Simulation summary

c-Si, Ga_Si–Te_Si center, charge 0, spin 1/2, about C3v symmetry, nucleus: Te with 3 Si at 2.61 to 2.62 Å and 1 Ga at 2.72 Å, part of the defect, 2.61 Å from the atom with the most spin by DD-PBE0 on HSE06 geometries (remark: the cell is far too small for this state; sensitive to the k-mesh; the isotropic part lacks core polarization) -> isotropic ¹²⁵Te hyperfine coupling a -2134 MHz, anisotropic ¹²⁵Te hyperfine constant b (A∥ = a + 2b) -23.7 MHz